Ag₂TeBr₄I₂ in I4/m
functional: HSE06 hybrid DFT
formation energy: -0.34 eV per atom

BiSeO in I4/mmm
functional: HSE06 hybrid DFT
frequency of the lowest Γ-point optical mode (negative values denote imaginary frequencies): 46.53 1/cm

Ge₃SnTe₄ in R3̄m
functional: optB86b-vdW
remark: doubtful: the gap is so narrow that the bands may be inverted
harmonic mean of the directional hole effective masses: 0.026 m_e

BaSiN2 in I-42d
functional: PBEsol+U
remark: without LO-TO splitting
highest phonon wavenumber at q = 0 (without LO–TO splitting): 967 1/cm

Hf₂GeN in P6₃/mmc, +2.4% biaxial strain in the (0001) plane, other dimensions held
functional: r2SCAN meta-GGA
average nearest-neighbor distance: 2.422 Å
shortest Hf–neighbor distance in the first coordination shell: 2.284 Å
first-shell Hf bond distance (max.): 2.284 Å

CaZnGe₂ in R3̄m
functional: HSE06 hybrid DFT
formation energy: -0.15 eV per atom

MgHg₂ZnSe₄ in P4̄2m
functional: r2SCAN meta-GGA
crystallographic density Dx: 6.232 g cm⁻³
average nearest-neighbor distance: 2.533 Å
a: 6.001 Å
c-axis lattice parameter: 5.969 Å
mean Hg-site bond distance (CN = 4): 2.669 Å

RbLiCd₃O₄ in Cm, +1% uniaxial strain along [010]
functional: HSE06 hybrid DFT
computed energy band gap: 2.08 eV

LiCuSc₂S₄ in I4̄2m
functional: SevenNet-0 (machine-learned potential)
G_VRH: 15.18 GPa
VRH Young's modulus: 41.31 GPa
elastic stiffness c11: 62.67 GPa
elastic stiffness c12: 45.77 GPa
elastic stiffness c13: 41.63 GPa
elastic stiffness c33: 62.47 GPa

Si₅C in P6̄m2
functional: HSE06 hybrid DFT
density of states N(E) averaged over approximately EF ± 0.4 eV: 0.062 states/eV per atom

KLaO₂ in P6₃/mmc
functional: r2SCAN+D4
CBM effective mass: 0.98 m_e

Mg₄GeSe₅ in I4/m
functional: DFT-LDA
computed smallest valence-to-conduction band gap at the same k-point: 1.280 eV

Ta₆MoRh in Cmmm
functional: r2SCAN+SOC
formation energy: -0.20 eV per atom

SiGe in Fmmm, at 2 GPa
functional: DFT-LDA
frequency of the lowest Γ-point optical mode (negative values denote imaginary frequencies): 96.91 1/cm

Pb₂Zn₃Se₃Te₂ in R3m
functional: HSE06 hybrid DFT
formation energy: -0.53 eV per atom

HfZr₂Ti₃Al₆ in C2/m
functional: DFT-LDA
density of states N(E) averaged over approximately EF ± 0.4 eV: 0.829 states/eV per atom